DFT results

With LDA, we obtain for the (110) surface of galena (PbS) in Fm-3m (18.8 Å film) a surface energy per unit area of 0.57 J/m2.

Calculations on O3 Sc1 Y1(11-20) in P3m1 (3.5 Å film) with PBE yield a mean nearest-neighbour distance of 2.019 Å, a slab thickness between the outermost nuclei of 2.459 Å and a minimum nearest-neighbour distance of 1.947 Å.

With rSCAN, we obtain for Se on the Cl site in ordered KCl0.5Br0.5 in R-3m (25% Se) a total spin magnetic moment of the cell of 1 μ_B and a maximum local spin moment of 0.362 μ_B.

Calculations on an isolated sheet of 1T-SnSe2 (2 layers) with r2SCAN yield a m_h* (harmonic average over directions) of 0.336 m_e.

Calculations on Co1 Ge2 Pd1(100) in Pmn21 (5.1 Å film) with PBEsol yield a mean nearest-neighbour distance of 2.344 Å, a slab thickness between the outermost nuclei of 3.631 Å and a minimum nearest-neighbour distance of 2.295 Å.

With PBE, we obtain for Na3LiI4 in P-43m a unit-cell edge length a of 6.977 Å.

With PBEsol, we obtain for Al substituting for Si (6-fold site) in SnSi3O8 in Immm (1 in 12) (remark: doubtful: it includes the strain energy of another functional's geometry) a substitution energy of 0.72 eV.

With LDA (VWN), we obtain for the (10-11) surface of LaAu2 in P6/mmm (8.1 Å film) a calculated electronic band gap of 0.00 eV.

Calculations on ordered Mg0.75Zn0.25O(11-20) in R-3m (6.0 Å film) with r²SCAN+D4 yield an EA of 3.08 eV.

With PBE, we obtain for a neutral Ge self-interstitial in ordered Sn0.25Si0.25Ge0.5 in Pmn21 (32-atom cell) a density of states within about 0.4 eV of the Fermi energy of 0.217 states/eV per atom.

With r2SCAN, we obtain for C1 N2 Nb1 Ta2(010) in Amm2 (18.3 Å film) a surface energy per unit area of 3.36 J/m2.

Calculations on Cr2 In1(110) in I4/mmm (8.5 Å film) with r2SCAN yield a surface energy per unit area of 1.44 J/m2.